Simulation summary

At the r2SCAN level, Fe5Co [C2/m] shows an average volume per atom of 11.6 Å^3/atom.

At the r2SCAN level, RhInSn3 [C2/m] shows a B0 of 78 GPa.

At the HSE06 level, Ca3Au2Zn2As4 [P-3m1] shows a calculated energy gap of 0.00 eV.

According to r2SCAN, the Mössbauer signal from 119Sn nuclei in BaIr3Sn2 [P6/mmm] has a chemical isomer shift of tin relative to SnO2 or CaSnO3 of 1.48 mm/s, a Mössbauer quadrupole splitting of tin of 1.09 mm/s, an electric field gradient Vzz at Sn of -13.1 ×10²¹ V/m² and an EFG asymmetry parameter η at the Sn site of 0.00.

At the r2SCAN level, YRu4P2 [P42/mnm] shows an electric field gradient Vzz at P of 1.21 ×10²¹ V/m² and an EFG asymmetry parameter η at the P site of 0.86.

According to HSE06, SrBiCuSe3 [P21/m] has a calculated minimum direct band gap of 1.59 eV, a calculated band-gap energy (incl. SOC) of 0.92 eV and a calculated SOC-corrected minimum direct gap of 0.95 eV.

According to r2SCAN+rVV10, Y6Sb2AsSe3 [C2/m] has a shear modulus of elasticity of 47.2 GPa, a modulus of elasticity in tension of 117 GPa, a Poisson coefficient of 0.24, a density of 5.84 g cm⁻³, a bulk modulus B of 75.9 GPa and an AU of 1.0.

At the r2SCAN+rVV10 level, Nd5Sb3 [P63/mcm] shows a C11 of 122 GPa, a C12 of 53.2 GPa, a C13 of 34.7 GPa, a C33 of 109 GPa and a C44 of 35.5 GPa.

According to HSE06, Mn2Ga4O9 [C2/c] has a largest sphere-integrated Mn moment magnitude of 3.33 μB.

At the r2SCAN level, SrIrIn4 [Pmma] shows a R at λ = 450 nm of 59 %, a R at λ = 550 nm of 62 %, a R at λ = 633 nm of 61 % and a R at λ = 650 nm of 60 %.

According to r2SCAN, BaNiAl6 [P4/mmm] has a Re εr at 633 nm wavelength of 6.1 and an ε2 at 633 nm of 18.

According to r2SCAN+rVV10, C24H34CoN2O10 [P-1] has a C24 of 8.3 GPa, a C25 of 7.5 GPa, a C26 of 7.4 GPa, a C34 of 15.3 GPa, a C35 of 13.7 GPa and a C36 of 9.0 GPa.

According to r2SCAN, Sc2CoPd [P4/mmm] has a μ0M of 0.13 T and a spin polarization of the density of states at the Fermi level of 36 %.

At the r2SCAN+rVV10 level, SrHfS3 [C2/m] shows an electric field gradient Vzz at Sr of -2.51 ×10²¹ V/m², an EFG asymmetry parameter η at the Sr site of 0.52, an absolute value of eQV_zz/h at the strontium nucleus of 18.5 MHz, a highest-frequency Sr NQR line of 3.02 MHz, an electric field gradient Vzz at Hf of -3.69 ×10²¹ V/m² and an EFG asymmetry parameter η at the Hf site of 0.81.

According to r2SCAN+U, CoPt3O6 [Cmmm] has a Co-site μ_spin magnitude (incl. SOC) of 2.66 μB.

According to r2SCAN, Sr6Ga3O [Cmc21] has a strontium 4d density of states at the Fermi energy per eV per strontium atom of 0.26, a gallium 4s density of states at the Fermi energy per eV per gallium atom of 0.016, a gallium 4p density of states at the Fermi energy per eV per gallium atom of 0.49 and an oxygen 2p density of states at the Fermi energy per eV per oxygen atom of 0.020.

According to r2SCAN, Ba2Zn3InGe4 [P-4m2] has a Re εr at 633 nm wavelength of 6.5 and an ε2 at 633 nm of 23.

At the r2SCAN level, Ti2FePt2CuAl2 [P-4m2] shows an electric field gradient Vzz at Cu of -0.28 ×10²¹ V/m², an EFG asymmetry parameter η at the Cu site of 0.00, an absolute value of eQV_zz/h at the copper nucleus of 1.49 MHz, a highest-frequency Cu NQR line of 0.747 MHz, an electric field gradient Vzz at Al of -0.49 ×10²¹ V/m² and an EFG asymmetry parameter η at the Al site of 0.93.

At the r2SCAN level, ScPd2Sb [Fm-3m] shows a Re εr at 633 nm wavelength of -7.9 and an ε2 at 633 nm of 22.

At the r2SCAN+rVV10 level, C38H38O2 [P-1] shows a shortest C–H distance of 1.08 angstrom, a NN C–C separation of 1.35 angstrom and a shortest C–O distance of 1.36 angstrom.

At the r2SCAN level, Pr2ThS5 [Pnma] shows a shear modulus of elasticity of 40.0 GPa, a modulus of elasticity in tension of 102 GPa, a Poisson coefficient of 0.27, a density of 5.83 g cm⁻³, a bulk modulus B of 74.2 GPa and an AU of 0.10.

At the r2SCAN level, Ni7ZnSb2 [I4/mmm] shows a magnetic moment per atom of 0.00 μB/atom.

At the r2SCAN level, RhPt2B [Pmmn] shows a formation energy from the elements of -0.21 eV per atom.

According to r2SCAN+rVV10 shifted to the HSE06 gap, VOF3 [P212121] has a threshold energy for direct absorption of 1 per micrometer of 4.94 eV, a calculated E_onset − Eg of 0.01 eV, a threshold energy for direct absorption of 10 per micrometer of 5.06 eV, an optical absorption coefficient for vertical transitions at a wavelength of 589 nm of 0.00 per μm and a theoretical maximum power conversion efficiency of a 0.5 μm thick solar cell from direct absorption of 0.0 %.